WC-type TaC (P-6m2)
functional: RPA@r²SCAN
formation energy: -0.28 eV per atom
expt.: TaC (rock-salt, Fm-3m): formation enthalpy = -144.8 kJ/mol (298 K)

Sc$_2$Ru (P4/mmm)
functional: rSCAN
remark: doubtful: it includes the strain energy of another functional's geometry
formation energy: -0.44 eV per atom

ordered Cd$_{0.75}$Mg$_{0.25}$Se (R3m)
functional: PBEsol
formation energy: -0.72 eV per atom

NbWFe$_2$Co$_8$ (P$\bar{4}$m2), 2/2 SL
functional: HSE06
remark: doubtful: it includes the strain energy of another functional's geometry
formation energy: 0.11 eV per atom

Hf$_3$Zr$_3$Ge$_2$N (P31m), 1/1 SL
functional: LDA
remark: doubtful: it includes the strain energy of another functional's geometry
formation energy: -0.60 eV per atom

GeInBiSe (P3m1)
functional: MACE-MPA-0+D3(BJ) (machine-learned potential)
formation energy: -0.13 eV per atom

InAl2GaAs2Sb2 (P1)
functional: r2SCAN
formation energy: -0.36 eV per atom

Pd$_3$Cu$_2$Sb (Cmmm)
functional: PBEsol
formation energy: -0.26 eV per atom

beta-Ti$_3$Au
functional: AM05
remark: doubtful: it includes the strain energy of another functional's geometry
formation energy: -0.41 eV per atom

TaNbFe4Pt2 (P4/mmm), 1 + 1 superlattice
functional: r2SCAN
remark: doubtful: it includes the strain energy of another functional's geometry
formation energy: -0.18 eV per atom

ordered Hf$_{0.5}$Zr$_{0.5}$NiCuAl (P$\bar{3}$m1), 2/2 SL
functional: PET-OMat-S (machine-learned potential)
formation energy: -0.50 eV per atom

InS (Fm$\bar{3}$m)
functional: RPA@r²SCAN
formation energy: -0.57 eV per atom
expt.: InS (Pnnm): formation enthalpy = -133.9 kJ/mol (298 K)

Ag2AlInSe4 (Pm), 1 + 1 superlattice
functional: r2SCAN
formation energy: -0.54 eV per atom

Co$_4$Ag (R$\bar{3}$m)
functional: PBEsol
formation energy: 0.23 eV per atom

Ni$_3$Cd (P6$_3$/mmc)
functional: PBEsol
formation energy: 0.11 eV per atom

ZnSnTe$_2$ (R$\bar{3}$m), 2/2 SL
functional: PBEsol
formation energy: -0.22 eV per atom

BaAgBi (P6$_3$/mmc)
functional: PBEsol+D3(BJ)
remark: doubtful: it includes the strain energy of another functional's geometry
formation energy: -0.65 eV per atom

Ir$_3$Si$_2$ (P$\bar{3}$m1)
functional: PET-OMat-S (machine-learned potential)
formation energy: -0.62 eV per atom

NbAs$_2$ (C2/m)
functional: LAK
formation energy: -0.51 eV per atom

WNi$_3$ (P4/mmm)
functional: RPA@r²SCAN
remark: doubtful: it includes the strain energy of another functional's geometry
formation energy: 0.10 eV per atom

LaRuIrAsSi (P4mm), 1/1 SL
functional: HSE06
remark: doubtful: it includes the strain energy of another functional's geometry
formation energy: -1.05 eV per atom

HfPtCo$_2$Ni$_2$ (Imm2), 1/1 SL
functional: PBEsol
formation energy: -0.43 eV per atom

YRhIn$_2$ (Cmcm)
functional: PBEsol
formation energy: -0.67 eV per atom

HfSnPb (Amm2), 1/1 SL
functional: rMS-RPBEl
remark: doubtful: it includes the strain energy of another functional's geometry
formation energy: -0.09 eV per atom

GdInAl$_2$ (P4/mmm)
functional: PET-OMat-S (machine-learned potential)
formation energy: -0.39 eV per atom

Zr$_8$FeNiCo$_2$ (P422), 1/1 SL
functional: PBEsol
formation energy: -0.27 eV per atom

antiperovskite Sr$_3$SnO (Pm$\bar{3}$m)
functional: BEEF-vdW
formation energy: -1.55 eV per atom

BaCuSb (P6$_3$/mmc)
functional: SOGGA
formation energy: -0.68 eV per atom

TaIr$_3$ (P6$_3$/mmc)
functional: PET-OMat-S (machine-learned potential)
formation energy: -0.68 eV per atom

InSb$_2$Se, sheet
functional: rVV10
formation energy: -0.04 eV per atom

Ag$_5$Pd$_5$Sn$_2$ (Pmmm), 1/1 SL
functional: rMS-RPBEl
remark: doubtful: it includes the strain energy of another functional's geometry
formation energy: -0.23 eV per atom

Zr8Rh2FeNi (P4212), 2 + 2 superlattice
functional: LDA
remark: doubtful: it includes the strain energy of another functional's geometry
formation energy: -0.40 eV per atom